Calculated properties

| Formula | Symmetry | System | Method | Remark | Result |
|---|---|---|---|---|---|
| stepped 4H-SiC(0001) surface with bilayer steps, H-terminated except at the reaction site | - | reaction F* + H* → HF(g) (recombinative desorption) at an atom of a step's edge and a top atom bonded to it (C-F and Si-H), cell cross-section 2.62 nm² parallel to the surface | r2SCAN+rVV10 | - | zero-point correction to the activation barrier -0.13 eV; zero-point correction to the reaction energy (to the separated products) -0.05 eV |
| HfCl4 adsorbed on bare α-Al2O3(0001) | - | coverage 0.73 per nm², reacted: split into HfCl3 (on Al and O) and Cl (on Al), 1 Hf-Cl bond opened | ωB97M-V//r2SCAN+rVV10 | not checked against measurements; other products may be lower | reactive adsorption energy from the gas (negative if exothermic) -4.58 eV |
| Pca2_1 ZrO2 (100) slab in vacuum (6 cation layers) | - | c-axis polarization, NH-for-O substitution on both sides of the slab (1 per side, cell area 26 Å²) | HSE06 on r2SCAN+rVV10 geometries | this method missed its lab check; sensitive to the arrangement of H; the k-mesh can miss a band edge | ionisation energy (from the bulk band edge, mean of both faces) 7.52 eV |
| non-crystalline In–Ga–Zn oxide with [In]:[Ga]:[Zn] = 1:1:2 | - | In atom (bonded to 5 O; 2.09 Å from the defect) at an O vacancy (charge +2; the missing O was bonded to 3 In and 1 Zn; nearest metals In at 2.1 Å, In at 2.2 Å, Zn at 2.4 Å, In at 2.8 Å and Zn at 3.5 Å) | LAK on r2SCAN geometries | such values missed their lab check, which had only other elements; a learned potential made the glass; includes a lasting rearrangement of the glass | quadrupole coupling C_Q of ¹¹⁵In 239 MHz |
| InGaZnO4 (amorphous, low density, 5.53 g/cm³) | - | O atom (bonded to 3 In and 1 Zn; 3.24 Å from the defect) at interstitial H (charge -1; as a hydroxyl; nearest metals Zn at 2.4 Å, Zn at 2.5 Å, Zn at 2.7 Å, In at 3.2 Å and Ga at 3.3 Å) | r2SCAN | not checked against measurements; a learned potential made the glass; it may ionize in a larger cell; metals trap two of the electrons, and in HSE06 such forms are almost never as stable as charge +1; includes a lasting rearrangement of the glass; without the cell's charged background, about 0.2 eV higher per unit of positive charge; with the core hole its sign may differ | initial-state O 1s binding-energy shift (relative to its element's mean in the defect-free film) 0.36 eV; initial-state O 1s binding-energy shift (relative to the same atom without the defect) 0.09 eV |
| MoP | P-6m2, #187 | freestanding 0.49 nm thick membrane with (11-20) surface orientation, made, 3-layer slab at 300 K, current in the [1-100] direction | PBEsol + non-self-consistent spin-orbit coupling on rescaled r2SCAN geometries | not checked against measurements | ballistic conductance per width (Fermi level shifted by -0.2 eV) 2.30 G₀/nm; ballistic conductance per width (Fermi level shifted by -0.1 eV) 2.01 G₀/nm; ballistic conductance per width (Fermi level shifted by +0.1 eV) 2.36 G₀/nm; ballistic conductance per width (Fermi level shifted by +0.2 eV) 2.07 G₀/nm |
| SiIOCH3(ads) → CH3O(ads) + SiI(ads) on TaSi2(10-12) with Si termination | - | - | r2SCAN+rVV10//rev-vdW-DF2 | the same calculation in rev-vdW-DF2 missed its lab check; a pose with a barely broken bond is lower | activation barrier from the adsorbed reactant 0.04 eV |
| monoclinic HfO2 | - | Li(Hf) center, charge -2, spin 1/2, about C1 symmetry, nucleus: O with 2 Hf at 2.14 to 2.21 Å and 1 Li at 2.18 Å, with the most spin | r2SCAN on HSE06 geometries | this charge is never the stable one | quadrupole coupling eQVzz/h of ¹⁷O -14.3 MHz; net spin on the atom (in its Voronoi cell) 0.818 electrons |
| Mo(110) (clean surface) | - | reaction HCOOH → CHO2* + H* (by C-H scission), cell footprint 1.12 nm² | r2SCAN+rVV10 | this method missed its lab check on barriers | activation barrier (from the adsorbed state) 0.40 eV; transition-state energy (relative to the separated reactants) -1.53 eV |
| NH adsorbed on TiN(111), with a full layer of NH in the places of the next N | - | coverage 1.08 per nm², intact | vdW-DF2 | an idealized termination; a bond of the surface opens | shortest bond from adsorbate N to surface Ti 1.74 Å |
| amorphous In-Ga-Zn oxide (In:Ga:Zn = 10:1:1) | - | O atom (bonded to 4 In; 3.34 Å from the defect) at an O vacancy (charge 0; the missing O was bonded to 3 In; nearest metals In at 1.9 Å, In at 2.0 Å, In at 2.3 Å, In at 3.5 Å and In at 3.8 Å) | r2SCAN | not checked against measurements; a learned potential made the glass; it may ionize in a larger cell; with the core hole its sign may differ | initial-state O 1s binding-energy shift (relative to its element's mean in the defect-free film) -0.11 eV; initial-state O 1s binding-energy shift (relative to the same atom without the defect) 0.18 eV |
| Si–Si bond cleavage by water in the Si cluster model SiH(SiH3)2-SiH3 in the aqueous phase | - | direct mechanism in pure water, no adduct, 3 extra explicit H2O | DLPNO-CCSD(T)/CBS//B3LYP-D4 plus ωB97M-V/SMD solvation | this method missed its lab check; the change with temperature is unreliable | log10 of the Eyring rate per bond in s⁻¹ (80 °C, in pure water) -11.5; log10 of the Eyring rate per bond in s⁻¹ (160 °C, in pure water) -8.4 |
| amorphous SiO2 with 4.1×10¹⁴ OH/cm² | - | bis(cyclopentadienyl)ruthenium adsorbed on a full inhibitor layer of acetic acid (bound by AcOH + OH* → C2H3O2* + H2O; 3.4 per nm²), less one molecule per cell,, lateral cell area 1.45 nm², under 10 Pa of gas | transition-state theory on rev-vdW-DF2//r2SCAN+rVV10 | not checked against measurements; one patch of a glass that a learned potential made; the slab has a lower form; with estimated vibrations | log10 of the equilibrium fractional coverage by the intact molecule, ignoring reactions (250 °C) -7.9 |
| surface reaction Al(C2H5)3* + TiBr4* → Al(C2H5)3Br* + TiBr3* on the Al-terminated γ-TiAl(110) surface | - | - | optB88-vdW//rev-vdW-DF2 | this method puts whole depositions too far uphill | reaction energy (each species adsorbed separately) 0.23 eV |
| Si-I | - | S(Si)–O(i) center, charge +1, C1 symmetry, local vibrational mode: the highest of 2, an asymmetric Si-O-Si stretch | r2SCAN | - | isotope shift of the harmonic wavenumber (¹⁸O in place of ¹⁶O at the defect's O) -49.7 cm-1 |
| gas-phase reaction [Al(NH2)3]2 → 2 Al(NH2)3 | - | - | PBE0-D3(BJ) | not checked against measurements; a structure keeps a stray imaginary mode | dissociation enthalpy at 298 K 218.9 kJ/mol; reaction entropy at 298 K and 1 bar 178 J/(mol K) |